Computed values

According to ωB97X-D3(BJ), the reactant complex of the gas-phase ligand exchange TiHCpCl2 + BH3 → TiH2CpCl + BH2Cl (spin multiplicity 1) has a MBO of the extra H–B bond between the two reactants of 0.63 and a net Hirshfeld charge on the first reactant moiety of 0.15 e.